bare (111)-oriented copper surface, surface Cu atom (bonded to 12 Cu; 2.0 Å below the surface's top heavy atom; one of 16 alike) by r2SCAN+rVV10 → length of the shortest copper–copper bond 2.50 Å, largest bond length d(Cu–Cu) 2.52 Å